{"compound": "gas-phase DEA reaction NbO₂F + e⁻ → NbOF + O⁻", "method": "B2GP-PLYP-D3(BJ)//ωB97X-D3(BJ)", "remark": "not checked against measurements", "thermochemical threshold at 0 K [eV]": 5.57}
{"compound": "gas-phase dissociative ionization e⁻ + CH2=C=O → CHCO⁺ + H + 2 e⁻", "system": "parent molecule: ketene", "method": "PBE0-D3(BJ)//ωB97X-D3(BJ)", "thermochemical threshold at 0 K [eV]": 14.24}
{"compound": "the gas-phase dissociative ionization e⁻ + Pd(OH)2 → Pd(OH)⁺ + OH + 2 e⁻", "method": "B2GP-PLYP-D3(BJ)//ωB97X-D3(BJ)", "remark": "not checked against measurements", "thermochemical threshold at 0 K [eV]": 11.60}
{"compound": "the gas-phase dissociative ionization e⁻ + ScOCl → ScCl + O⁺ + 2 e⁻", "method": "B2GP-PLYP-D3(BJ)//ωB97X-D3(BJ)", "remark": "not checked against measurements; a ground state's spin is unsure", "thermochemical threshold at 0 K [eV]": 20.81}
{"compound": "gas-phase dissociative electron attachment e⁻ + (SiMe2OMe)2O → CH3Si(O)(CH3)OSi(CH3)2OCH3 + CH3⁻", "system": "parent molecule: 1,3-dimethoxytetramethyldisiloxane", "method": "PBE0-D3(BJ)//ωB97X-D3(BJ)", "remark": "not checked against measurements", "thermochemical threshold at 0 K [eV]": 3.92}
{"compound": "dissociative (e,2e) reaction of gas-phase NbO(NH₂)₂ leading to neutral Nb(NH₂)₂ and the O⁺ ion", "method": "B2GP-PLYP-D3(BJ)//ωB97X-D3(BJ)", "remark": "not checked against measurements", "thermochemical threshold at 0 K [eV]": 21.66}
{"compound": "gas-phase DEA reaction ScFCl₂ + e⁻ → ScFCl + Cl⁻", "method": "r2SCAN-D4//ωB97X-D3(BJ)", "remark": "not checked against measurements", "thermochemical threshold at 0 K [eV]": 1.69}
{"compound": "dissociative electron ionisation of an isolated HfH₂ molecule into HfH⁺, atomic hydrogen and 2 outgoing electrons", "method": "ωB97M-V//ωB97X-D3(BJ)", "remark": "not checked against measurements; spin-contaminated", "thermochemical threshold at 0 K [eV]": 9.66}
{"compound": "gas-phase dissociative ionization e⁻ + HNsBu2 → CH3CH2CHNHCH(CH3)CH2CH3⁺ + CH3 + 2 e⁻", "system": "parent molecule: di-sec-butylamine", "method": "ωB97M-V//ωB97X-D3(BJ)", "thermochemical threshold at 0 K [eV]": 8.35}
{"compound": "the gas-phase dissociative ionization e⁻ + TiCl3Br → TiCl3⁺ + Br + 2 e⁻", "method": "CCSD(T)//ωB97X-D3(BJ)", "remark": "not checked against measurements; some of this molecule's thresholds have a large triples correction", "thermochemical threshold at 0 K [eV]": 12.15}
{"compound": "gas-phase dissociative ionization e⁻ + AlF3(py) → AlF3 + pyridine⁺ + 2 e⁻", "system": "py: pyridine", "method": "ωB97M-V//ωB97X-D3(BJ)", "remark": "not checked against measurements", "thermochemical threshold at 0 K [eV]": 10.95}
{"compound": "CF₃OCFCF⁺ + F + 2e⁻ channel in electron ionization of gas-phase CF₃OCF=CF₂", "system": "parent molecule: perfluoro(methyl vinyl ether)", "method": "r2SCAN-D4//ωB97X-D3(BJ)", "remark": "a ground state's spin is unsure", "thermochemical threshold at 0 K [eV]": 14.53}
{"compound": "SiH₃⁻ formation from PH(SiH₃) by gas-phase DEA with loss of neutral PH", "method": "PBE0-D3(BJ)//ωB97X-D3(BJ)", "remark": "not checked against measurements", "thermochemical threshold at 0 K [eV]": 1.50}
{"compound": "dissociative attachment process e + GeF₂(OH)₂ → F + GeF(OH)₂⁻ in the gas phase", "method": "PBE0-D3(BJ)//ωB97X-D3(BJ)", "remark": "not checked against measurements", "thermochemical threshold at 0 K [eV]": 2.46}
{"compound": "gas-phase dissociative ionization e⁻ + Mo(C4H6)(CO) → Mo(CO) + 1,3-C4H6⁺ + 2 e⁻", "system": "ligand: butadiene", "method": "CCSD(T)//ωB97X-D3(BJ)", "remark": "not checked against measurements; some of this molecule's thresholds have a large triples correction", "thermochemical threshold at 0 K [eV]": 12.07}
{"compound": "the gas-phase dissociative electron attachment e⁻ + RuH2(CO)2 → RuH2(CO)⁻ + CO", "method": "ωB97M-V//ωB97X-D3(BJ)", "remark": "not checked against measurements", "thermochemical threshold at 0 K [eV]": 0.57}
{"compound": "dissociative (e,2e) reaction of gas-phase CCl₂Br leading to neutral CClBr and the Cl⁺ ion", "method": "CCSD(T)//ωB97X-D3(BJ)", "remark": "not checked against measurements", "thermochemical threshold at 0 K [eV]": 15.70}
{"compound": "the gas-phase dissociative electron attachment e⁻ + BMe2(OSiH3) → BMe2⁻ + SiH3O", "method": "B2GP-PLYP-D3(BJ)//ωB97X-D3(BJ)", "remark": "not checked against measurements", "thermochemical threshold at 0 K [eV]": 6.47}
{"compound": "gas-phase DEA channel Si(NC₄H₈) + e⁻ → Si⁻ + NC₄H₈", "system": "ligand: pyrrolidino", "method": "ωB97M-V//ωB97X-D3(BJ)", "remark": "not checked against measurements", "thermochemical threshold at 0 K [eV]": 2.60}
{"compound": "gas-phase dissociative ionization e⁻ + CF3CH=CF2 → CF3CHCF⁺ (rearranged) + F + 2 e⁻", "system": "parent molecule: 1,1,3,3,3-pentafluoropropene", "method": "CCSD(T)//ωB97X-D3(BJ)", "thermochemical threshold at 0 K [eV]": 12.55}
{"compound": "OAc⁻ formation from Sn(OAc)₂ by gas-phase DEA with loss of neutral Sn(OAc)", "method": "ωB97M-V//ωB97X-D3(BJ)", "remark": "not checked against measurements", "thermochemical threshold at 0 K [eV]": 1.03}
{"compound": "the gas-phase dissociative electron attachment e⁻ + Ru(allyl)I → Ru(allyl)⁻ + I", "method": "PBE0-D3(BJ)//ωB97X-D3(BJ)", "remark": "not checked against measurements; a ground state's spin is unsure; lacks the spin-orbit correction", "thermochemical threshold at 0 K [eV]": 3.00}
{"compound": "gas-phase dissociative ionization e⁻ + Ti(NMe2)2(OH) → Ti(NMe2)2⁺ + OH + 2 e⁻", "method": "B2GP-PLYP-D3(BJ)//ωB97X-D3(BJ)", "remark": "not checked against measurements", "thermochemical threshold at 0 K [eV]": 10.97}
{"compound": "CF₂⁻ formation from C₂F₅ by gas-phase DEA with loss of neutral CF₃", "system": "parent molecule: pentafluoroethyl radical", "method": "ωB97M-V//ωB97X-D3(BJ)", "remark": "not checked against measurements", "thermochemical threshold at 0 K [eV]": 2.23}
{"compound": "dissociative (e,2e) reaction of gas-phase POI₂ leading to neutral PI₂ and the O⁺ ion", "method": "r2SCAN-D4//ωB97X-D3(BJ)", "remark": "not checked against measurements", "thermochemical threshold at 0 K [eV]": 18.73}
{"compound": "gas-phase ion-pair formation e⁻ + AlH2(OMe) → AlH2⁺ + OCH3⁻ + e⁻", "method": "CCSD(T)//ωB97X-D3(BJ)", "remark": "not checked against measurements", "thermochemical threshold at 0 K [eV]": 10.57}
{"compound": "electron-impact ion-pair formation from gas-phase HfCl(NH₃) giving Hf(NH₃)⁺ and Cl⁻", "method": "ωB97M-V//ωB97X-D3(BJ)", "remark": "not checked against measurements", "thermochemical threshold at 0 K [eV]": 7.22}
{"compound": "gas-phase dissociative ionization e⁻ + InCl3(py) → InCl3⁺ + pyridine + 2 e⁻", "system": "py: pyridine", "method": "B2GP-PLYP-D3(BJ)//ωB97X-D3(BJ)", "remark": "not checked against measurements", "thermochemical threshold at 0 K [eV]": 12.50}
{"compound": "dissociative ionization of gaseous AlH₂(CF₃) by electron impact to give AlH₂ + CF₃⁺ + 2 e⁻", "method": "r2SCAN-D4//ωB97X-D3(BJ)", "remark": "not checked against measurements", "thermochemical threshold at 0 K [eV]": 12.21}
{"compound": "the gas-phase dissociative ionization e⁻ + Si(nPr) → Si + nPr⁺ (rearranged) + 2 e⁻", "method": "CCSD(T)//ωB97X-D3(BJ)", "remark": "not checked against measurements", "thermochemical threshold at 0 K [eV]": 10.09}
{"compound": "the gas-phase dissociative ionization e⁻ + HNiPr2 → (CH3)2CHNHC(CH3)2⁺ + H + 2 e⁻", "system": "parent molecule: diisopropylamine", "method": "PBE0-D3(BJ)//ωB97X-D3(BJ)", "thermochemical threshold at 0 K [eV]": 8.46}
{"compound": "gas-phase dissociative electron attachment e⁻ + AlMe2(NMe2) → AlMe2 + NMe2⁻", "method": "r2SCAN-D4//ωB97X-D3(BJ)", "remark": "not checked against measurements", "thermochemical threshold at 0 K [eV]": 3.38}